crystal  system  theory  remark  E_B(O 1s) (adsorbate-free surface E_vac = 0, calibrated to one experimental line) [eV]  XPS chemical shift of O 1s from the substrate component [eV]
hydroxylated monoclinic ZrO2(-111), with 4.5 bridging OH per nm²  surface O atom (bonded to 3 Zr, and to Hf of the adsorbate; 1.0 Å below the adsorbate-free surface's top heavy atom; one of 2 alike) beside the adsorbed product of the step O-H* + O-Hf(NEtMe)3* → (O)2Hf(NEtMe)2* + HNEtMe (earlier: Hf(NEtMe)4 binds at O-H and loses NEtMe as HNEtMe), coverage 0.75 per nm²  HSE06 ΔSCF on r2SCAN+rVV10 geometries  its lab check passed, but had no case like this; the product may have lower forms  534.27  -0.36